Computed values

Q: What does transition-state theory on PBEsol with r²SCAN+rVV10's prefactor give for a single Mo adatom on one layer of pseudomorphic Nb on W(110) (remark: not checked against measurements; the added element's arrangement is assumed)?
A: The rate per path of hopping in the easiest direction (25 °C) is 970000 s⁻¹, the rate per path of hopping in the easiest direction (100 °C) is 1.8e+07 s⁻¹, the rate per path of hopping in the easiest direction (250 °C) is 4.9e+08 s⁻¹ and the rate per path of hopping in the easiest direction (400 °C) is 3.1e+09 s⁻¹.

Task: estimate the transition-state theory on RPBE with PBEsol's prefactor result for Ru_1 on Hf(0001) (remark: the same calculation in r2SCAN+rVV10 missed its lab check on barriers; the slab's magnetism may be an artefact).
Answer: rate per path of hopping in the easiest direction (25 °C) 4.9e+07 s⁻¹, rate per path of hopping in the easiest direction (100 °C) 4.7e+08 s⁻¹, rate per path of hopping in the easiest direction (250 °C) 6.2e+09 s⁻¹ and rate per path of hopping in the easiest direction (400 °C) 2.6e+10 s⁻¹

Task: estimate the transition-state theory on RPBE result for a single Mo adatom on the Co(0001) surface alloy with 25 at.% Si in the outermost layer (remark: not checked against measurements; the added element's arrangement is assumed).
Answer: rate per path of hopping in the easiest direction (25 °C) 2.1e+09 s⁻¹, rate per path of hopping in the easiest direction (100 °C) 9.1e+09 s⁻¹, rate per path of hopping in the easiest direction (250 °C) 5e+10 s⁻¹ and rate per path of hopping in the easiest direction (400 °C) 1.3e+11 s⁻¹

Task: estimate the transition-state theory on rev-vdW-DF2 result for a single Au adatom on bare TiN(111), ending in Ti (remark: the same calculation in r2SCAN+rVV10 missed its lab check on barriers; the program warned about an electronic state).
Answer: rate per path of hopping in the easiest direction (25 °C) 4.3e+09 s⁻¹, rate per path of hopping in the easiest direction (100 °C) 1.3e+10 s⁻¹ and rate per path of hopping in the easiest direction (250 °C) 4.5e+10 s⁻¹

Task: estimate the transition-state theory on PBEsol result for a lone Cu adatom on a single pseudomorphic Cu layer supported on Ta(110) (remark: not checked against measurements; the adatom is metastable, as it's lower once it enters or rearranges the surface; the adatom is partly embedded, or the surface buckles under it; the added element's arrangement is assumed; the prefactor is assumed, and may be tenfold off).
Answer: rate per path of hopping in the easiest direction (25 °C) 8.9e+10 s⁻¹ and rate per path of hopping in the easiest direction (100 °C) 2.6e+11 s⁻¹

Q: What does transition-state theory on RPBE give for an isolated Mo atom on Ru(0001) precovered with 1/4 monolayer of N (remark: not checked against measurements; the added element's arrangement is assumed; the prefactor is assumed, and may be tenfold off)?
A: The rate per path of hopping in the easiest direction (25 °C) is 5.5 s⁻¹, the rate per path of hopping in the easiest direction (100 °C) is 1800 s⁻¹, the rate per path of hopping in the easiest direction (250 °C) is 1.5e+06 s⁻¹ and the rate per path of hopping in the easiest direction (400 °C) is 6.4e+07 s⁻¹.

Q: What does transition-state theory on r²SCAN+rVV10 give for a single Pt adatom on a bilayer of Ru adopting the in-plane lattice of Pt(111) (remark: not checked against measurements; the added element's arrangement is assumed; the prefactor is assumed, and may be tenfold off)?
A: The rate per path of hopping in the easiest direction (25 °C) is 38000 s⁻¹, the rate per path of hopping in the easiest direction (100 °C) is 2.1e+06 s⁻¹, the rate per path of hopping in the easiest direction (250 °C) is 2.3e+08 s⁻¹ and the rate per path of hopping in the easiest direction (400 °C) is 3.2e+09 s⁻¹.

Q: What does transition-state theory on PBEsol with r²SCAN+rVV10's prefactor give for the Mo monomer on a monolayer of Pd strained pseudomorphically to Cu(100) (remark: not checked against measurements; the adatom is metastable, as it's lower once it enters or rearranges the surface; the adatom is partly embedded, or the surface buckles under it; probably depends on the cell's size; functionals disagree on its spin; the added element's arrangement is assumed)?
A: The rate per path of hopping in the easiest direction (25 °C) is 15000 s⁻¹, the rate per path of hopping in the easiest direction (100 °C) is 740000 s⁻¹, the rate per path of hopping in the easiest direction (250 °C) is 6.3e+07 s⁻¹ and the rate per path of hopping in the easiest direction (400 °C) is 7.4e+08 s⁻¹.

Task: estimate the transition-state theory on rev-vdW-DF2 result for an individual Al adatom on the bare Ta-terminated (0001) face of θ-phase TaN (remark: the same calculation in r2SCAN+rVV10 missed its lab check on barriers).
Answer: rate per path of hopping in the easiest direction (25 °C) 4.4e+09 s⁻¹, rate per path of hopping in the easiest direction (100 °C) 1.7e+10 s⁻¹ and rate per path of hopping in the easiest direction (250 °C) 7.9e+10 s⁻¹

Q: What does transition-state theory on r²SCAN+rVV10 give for a single Co adatom on Mo(110) (remark: this method missed its lab check on barriers; functionals disagree on its spin)?
A: The rate per path of hopping in the easiest direction (25 °C) is 750000 s⁻¹, the rate per path of hopping in the easiest direction (100 °C) is 1.5e+07 s⁻¹, the rate per path of hopping in the easiest direction (250 °C) is 4.8e+08 s⁻¹ and the rate per path of hopping in the easiest direction (400 °C) is 3.2e+09 s⁻¹.

Q: What does transition-state theory on PBEsol with r²SCAN+rVV10's prefactor give for an adsorbed Ni monomer on Si(100)-(2×1) with one H at each end of every surface dimer (remark: the same calculation in r2SCAN+rVV10 missed its lab check on barriers; the adatom is metastable, as it's lower once it enters or rearranges the surface; it lies within the top layers, so is no ordinary adatom)?
A: The rate per path of hopping in the easiest direction (25 °C) is 8.6e-12 s⁻¹, the rate per path of hopping in the easiest direction (100 °C) is 6.3e-07 s⁻¹, the rate per path of hopping in the easiest direction (250 °C) is 0.22 s⁻¹ and the rate per path of hopping in the easiest direction (400 °C) is 260 s⁻¹.

Q: What does transition-state theory on r²SCAN+rVV10 give for a single Rh atom adsorbed on graphene (remark: this method missed its lab check on barriers)?
A: The rate per path of hopping in the easiest direction (25 °C) is 1.2e+10 s⁻¹ and the rate per path of hopping in the easiest direction (100 °C) is 3.2e+10 s⁻¹.

Task: estimate the transition-state theory on rev-vdW-DF2 result for an adsorbed H monomer on the clean (001) surface of beta-Mo2N (remark: the same calculation in r2SCAN+rVV10 missed its lab check on barriers).
Answer: rate per path of hopping in the easiest direction (25 °C) 4.9e+07 s⁻¹, rate per path of hopping in the easiest direction (100 °C) 6.5e+08 s⁻¹, rate per path of hopping in the easiest direction (250 °C) 1.3e+10 s⁻¹ and rate per path of hopping in the easiest direction (400 °C) 6.5e+10 s⁻¹

Q: What does transition-state theory on RPBE with r²SCAN+rVV10's prefactor give for a lone Ag adatom on the bare (010) face of NiSi (space group No. 62 in the Pnma setting, b shortest) (remark: the same calculation in r2SCAN+rVV10 missed its lab check on barriers; the thin slab distorts; the surface is metastable, as it has a lower form; only a scale, as the barrier is under 3 kT)?
A: The rate per path of hopping in the easiest direction (250 °C) is 9.7e+10 s⁻¹ and the rate per path of hopping in the easiest direction (400 °C) is 1.9e+11 s⁻¹.

Q: What does transition-state theory on r²SCAN+rVV10 give for a single Au adatom on the Au(111) surface (remark: this method missed its lab check on barriers)?
A: The rate per path of hopping in the easiest direction (25 °C) is 8.7e+09 s⁻¹ and the rate per path of hopping in the easiest direction (100 °C) is 2.4e+10 s⁻¹.

Task: estimate the transition-state theory on r²SCAN+rVV10 with PBEsol's prefactor result for a single Cu adatom on Ir(110) (remark: this method missed its lab check on barriers; the program warned about an electronic state; the slab's magnetism may be an artefact).
Answer: rate per path of hopping in the easiest direction (25 °C) 25 s⁻¹, rate per path of hopping in the easiest direction (100 °C) 4100 s⁻¹, rate per path of hopping in the easiest direction (250 °C) 1.4e+06 s⁻¹ and rate per path of hopping in the easiest direction (400 °C) 3.6e+07 s⁻¹